Simulation summary

HfVO4 in R-3m was studied in WC, where its density of states within about 0.2 eV of the Fermi level equals 0.487 states/eV per atom, its spin polarisation near the Fermi level equals 100 % and its largest spin moment on one atom equals 0.986 μB. Within DFT (LDA), MoGeSi in I4mm (+3% biaxial strain in the (001) plane, other dimensions held) (remark: doubtful) is found to have a density of states within about 0.2 eV of the Fermi level of 0.152 states/eV per atom.